Crystal, Space group, Functional, Result
W3O6(BO3)2, "P1, no. 1", DFT-HSE06, calculated band gap 3.54 eV
Zr5In2C3, "R-3m, no. 166", DFT-r2SCAN, share of sunlight that a flat surface absorbs 49 %; plasmonic quality −ε1/ε2 at 532 nm 0.00; reflectance at 532 nm 49 %; transmittance of daylight through a film 10 nm thick 25 %
Sc2HfZr4Ir3, "P4/mbm, no. 127", DFT-r2SCAN, calculated band gap 0.00 eV
YThS4Br, "Pmm2, no. 25", rev-vdW-DF2, formation energy -1.79 eV/atom